Simulation summary

Q: What does r2SCAN+rVV10 with HSE06 band edges give for Fm-3m LiH(100) on F-43m CuI(100)?
A: The valence band offset of the film with respect to the substrate is -1.10 eV and the conduction band offset of the film with respect to the substrate is 0.31 eV.

Q: What does r2SCAN with HSE06 band edges give for Yb deposited on H-terminated diamond (110) (remark: this method failed its lab check)?
A: The electron Schottky barrier is 4.11 eV and the hole Schottky barrier is 1.19 eV.

Q: What does r2SCAN with HSE06 band edges give for Ti5Si3 on diamond(001) (remark: this method failed its lab check)?
A: The electron Schottky barrier is 3.85 eV and the hole Schottky barrier is 1.45 eV.

Task: estimate the r2SCAN+rVV10 with HSE06 band edges result for tetragonal LiOH (001) grown on orthorhombic MgTi₂O₅ (110).
Answer: valence band offset of the film with respect to the substrate -0.23 eV and conduction band offset of the film with respect to the substrate 1.50 eV

Task: estimate the r2SCAN+rVV10 result for Ag (001)/LiNbO₃ (112̄0) (remark: this method failed a lab check: a work of adhesion's change between two substrates).
Answer: work of separation 0.60 J/m2, adhesion energy W_ad (capped at twice the metal's surface energy) 0.60 J/m2 and contact angle θ 122 °

Q: What does r2SCAN+rVV10 with HSE06 band edges give for a HfS₂/WSe₂ heterobilayer (remark: this method failed a lab check: barrier for holes)?
A: The valence band offset of the bottom layer with respect to the top layer is 1.611 eV.

Q: What does r2SCAN+rVV10 with HSE06 band edges give for a tetragonal Nb₄N₅ (001) contact on cubic ScN (100) (remark: this method failed a lab check: a barrier's change between two metals on one substrate)?
A: The electron Schottky barrier is 0.01 eV and the hole Schottky barrier is 0.92 eV.

Q: What does r2SCAN+rVV10 with HSE06 band edges give for P41212 Ti5Si4(001) on I4/mmm Sr4P2O(001) (remark: this method failed a lab check: a barrier's change between two metals on one substrate)?
A: The electron Schottky barrier is 0.27 eV and the hole Schottky barrier is 1.64 eV.

Q: What does r2SCAN+rVV10 give for Ir (111)/anatase-type TiO₂ (001)?
A: The interfacial distance is 2.10 Å.

Task: estimate the r2SCAN+rVV10 with HSE06 band edges result for tetragonal SrS₂ (100) grown on tetragonal LaCuOS (102).
Answer: valence band offset of the film with respect to the substrate 0.03 eV and conduction band offset of the film with respect to the substrate -0.45 eV

Task: estimate the r2SCAN+rVV10 with HSE06 band edges result for Rh (001)/YF₃ (001).
Answer: electron Schottky barrier 4.84 eV

Q: What does r2SCAN+rVV10 give for Nb (110)/ScN (001) (remark: this method failed its lab check)?
A: The work of separation is 1.96 J/m2, the adhesion energy W_ad (capped at twice the metal's surface energy) is 1.96 J/m2 and the contact angle θ is 102 °.

Q: What does r2SCAN+rVV10 with dielectric-dependent hybrid r2SCAN band edges give for I-42d CuGaSe2(101) on I-42d ZnSnP2(101), fit 2 (remark: this method missed its lab check)?
A: The valence band offset of the film with respect to the substrate is -0.18 eV and the conduction band offset of the film with respect to the substrate is -0.65 eV.

Task: estimate the r2SCAN+rVV10 with HSE06 band edges result for a tetragonal CoPt (100) contact on rhombohedral KHoS₂ (101̄1) (remark: this method failed a lab check: a barrier's change between two metals on one substrate; 4f levels left out).
Answer: electron Schottky barrier 1.55 eV and hole Schottky barrier 1.63 eV

Task: estimate the r2SCAN+rVV10 result for Pmn21 Cu2HgSiS4(010) on I-42m Ag2ZnSnS4(110).
Answer: work of separation 0.48 J/m2, minimum interfacial distance 2.26 Å and interface dipole potential step ΔV -0.32 eV

Task: estimate the r2SCAN+rVV10 result for Pd (001)/CdF₂ (111).
Answer: interfacial distance 2.01 Å